First-principles data

We ran GGA-PBE on the (110) LaB5C surface in P4mm, No. 99 (slab thickness = 5.9 Å) and found that its average nearest-neighbour interatomic distance is 1.806 Å, its extent of the slab's atomic coordinates along the surface normal is 4.692 Å and its shortest nearest-neighbor distance is 1.597 Å.
We ran LDA on the Si_Ge^{0} defect in ordered Zr0.5Ti0.5Si0.75Ge0.25 in P1, No. 1 (32-atom simulation cell) and found that its mean density of states in a window of roughly ±0.4 eV centred on EF is 0.407 states/eV per atom.
When the (110) surface of MgLaHg2 in Fm-3m (10.5 Å film) is calculated with GGA-PBE, the average nearest-neighbour interatomic distance is 3.177 Å, the extent of the slab's atomic coordinates along the surface normal is 8.287 Å and the shortest nearest-neighbor distance is 3.154 Å.
We ran r²SCAN on the (010) SnGeSb2Te5 surface in Cm, No. 8 (slab thickness = 6.1 Å) and found that its E_vac − E_VBM is 4.39 eV.